Computed values

A (100)-oriented surface of orthorhombic K<sub>2</sub>S<sub>3</sub> (dipotassium trisulfide) (space group #36) (7.2 Å film) was studied in PBEsol, where its valence band maximum below the vacuum level equals 4.71 eV.

The (10-10) surface of Sc3Ir2Co (space group P-3m1) (11.6 Å film) was studied in PBEsol, where its avg. NN distance r<sub>NN</sub> equals 2.622 Å, its extent of the slab's atomic coordinates along the surface normal equals 10.31 Å and its minimum distance between any two atoms equals 2.352 Å.

Within LDA, the (010) surface of BaMgO2 (space group Pnma) (6.9 Å film) (remark: doubtful: the cells may differ in a second way, such as a distortion that only some of them made, so their differences needn't come from the stated change) is found to have an E<sub>vac</sub> − E<sub>CBM</sub> of 1.89 eV.

Cd substituting for Mg in MgHfBi (space group I4/mmm) (25% Cd) was studied in v2-sregTM, where its near-Fermi-level density of states (DOS, window half-width ≈ 0.4 eV) equals 0.450 states/eV per atom.

Within SevenNet-0+D3(BJ) (machine-learned potential), a neutral O-site vacancy (site 1 of 4) in tetragonal ordered Mg<sub>0.875</sub>Zn<sub>0.125</sub>O (space group #123) (32-atom cell, from the pure elements) is found to have a defect formation energy of 6.71 eV.

The (100) surface of GdAu2Si2 (space group I4/mmm) (4.2 Å film) was studied in PBEsol, where its theoretical energy gap equals 0.00 eV.

Within MEAM (force field), a (001)-oriented surface of tetragonal Al<sub>3</sub>Fe<sub>2</sub> (space group #139) (7.1 Å film) is found to have a surface energy of 1.31 J m-2.

trigonal Se<sub>5</sub>TeTi<sub>3</sub> (space group #157) was studied in rev-vdW-DF2, where its ΔH<sub>f</sub> equals -1.08 eV/atom.

A neutral Mo-site vacancy (site 2 of 4) in monoclinic ordered MoS<sub>1.75</sub>Te<sub>0.25</sub> (space group #8) (24-atom cell, from the pure elements) was studied in PET-OMat-S+D3(BJ) (machine-learned potential), where its defect formation energy equals 5.62 eV.

Within PBEsol, a (010)-oriented surface of orthorhombic Al<sub>4</sub>MoRu (space group #65) (12.7 Å film) is found to have an avg. NN distance r<sub>NN</sub> of 2.577 Å, an extent of the slab's atomic coordinates along the surface normal of 10.99 Å and a minimum distance between any two atoms of 2.531 Å.

tetragonal Al<sub>7</sub>AsMn<sub>8</sub> (space group #139) (close pair) was studied in PBEsol+DMFT, where its largest persistent d-electron local moment in the paramagnet equals 2.578 μ_B and its max. instantaneous d moment equals 2.986 μ_B.

Within EV93, a (10-10)-oriented surface of trigonal Fe<sub>5</sub>Si (space group #164) (10.2 Å film) is found to have a theoretical energy gap of 0.00 eV.

An Ag-for-Au substitution in monoclinic ordered K<sub>1.5</sub>Na<sub>0.5</sub>AuBi (space group #6) (25% Ag) was studied in RS-DDH, where its theoretical widest band gap in the vicinity of the Fermi level equals 1.153 eV and its theoretical HOMO-LUMO gap equals 1.153 eV.

Within r2SCAN, a (010)-oriented surface of orthorhombic AsBaCaCdP (space group #36) (8.6 Å film) is found to have a surface energy of 0.75 J m-2.

Within MGGAC, stibnite diantimony trisulfide is found to have a theoretical widest band gap in the vicinity of the Fermi level of 1.753 eV and a theoretical HOMO-LUMO gap of 1.753 eV. When Sb2S3 (Pnma) is measured, the band gap is 1.78 eV (direct).

Within TM, a (100)-oriented surface of monoclinic Si<sub>3</sub>TaTi<sub>2</sub> (space group #10) (5.6 Å film) is found to have a near-Fermi-level density of states (DOS, window half-width ≈ 0.2 eV) of 0.853 states/eV per atom.